Computed values

rhombohedral ordered Na0.5K0.5H (R3m) by DD-r2SCANH → calculated minimum vertical band gap 6.012 eV
rhombohedral AuRb2Cl (R3m) by HSE06 hybrid DFT → calculated minimum vertical band gap 3.441 eV
tetragonal ordered Rb0.5K1.5S (P-4m2), lattice fixed to that of CsK3S2 by GAM → calculated minimum vertical band gap 1.931 eV
tetragonal ordered Mg0.5Hg0.5Se (P-4m2), (001)-plane biaxial strain: +2.4% by HSE06 hybrid DFT → calculated minimum vertical band gap 1.481 eV, strain energy 4.824 meV/atom, average in-plane normal stress (+ tensile, − compressive) 1.075 GPa